Computed values

With PET-OMat-S (machine-learned potential), we obtain for Sr4As2BrI [R-3m] a lowest ω_opt(Γ) (< 0 if imaginary) of 29.45 1/cm.
With TASK, we obtain for Cu2C [Fm-3m] a density of electronic states g(E) within roughly 0.2 eV on either side of the Fermi level of 0.453 states/eV per atom and a mean Fermi velocity ⟨v_F⟩ of 7.390 10⁵ m/s.
With r²SCAN+D3(BJ), we obtain for B2O3-II a low-frequency dielectric constant of 6.2. As measured, B2O3 (amorphous) has a static permittivity of 3.2 (trace sodium oxide impurity).
Calculations on La4SnP [P4/mmm] with HSE12+SOC yield a density of electronic states g(E) within roughly 0.2 eV on either side of the Fermi level of 0.537 states/eV per atom.
Calculations on SrRh2Sb2 [P3_221] with optB88-vdW yield a mean atomic volume of 25.5 Å3/atom.
With HSE06, we obtain for MgYIr4 [F-43m] a mean atomic volume of 17.0 Å3/atom.
Calculations on Ti2Ag [I4/mmm] (under uniaxial strain of +2% in the [100] direction, other dimensions fixed) with r²SCAN (remark: without LO-TO splitting) yield a highest Γ-point phonon frequency of 289 1/cm.
Calculations on CaLaS2 [P4/mmm] with PBEsol yield a C13 of 22.93 GPa, a C33 of 177.6 GPa, a C44 of 29.10 GPa, a direction-averaged Drude plasma frequency of 4.479 eV, a ħω_p,ab of 4.572 eV and a c-axis Drude plasma frequency of 4.288 eV.
Calculations on VS2 [P63mc] with BEEF-vdW (remark: doubtful: it relaxed to a cell whose proportions differ from the given one's by over 8%) yield a density of electronic states g(E) within roughly 0.2 eV on either side of the Fermi level of 0.515 states/eV per atom, a spin polarization P close to the Fermi level of -0.71 % and a maximum local spin moment of 0.604 Bohr magnetons.
With PBEsol+DMFT, we obtain for MnC2N2S2 [P-1] a largest lasting magnetic moment of any d shell in the paramagnetic regime of 4.735 Bohr magnetons and a largest equal-time local magnetic moment of any d shell of 4.764 Bohr magnetons.
Calculations on Cs3KAu2AsP [Pm] (-1% (001) biaxial strain) with r²SCAN yield a mean atomic volume of 34.4 Å3/atom.
With PBEsol, we obtain for HfZrSn2As2 [P4mm] a density of electronic states g(E) within roughly 0.2 eV on either side of the Fermi level of 0.428 states/eV per atom, a direction-averaged Drude plasma frequency of 4.952 eV, a ħω_p,ab of 5.444 eV, a c-axis Drude plasma frequency of 3.781 eV, a directionally averaged resistivity–mean free path product of 14.43 10⁻¹⁶ Ω m² and an in-plane ρλ product of 12.35 10⁻¹⁶ Ω m².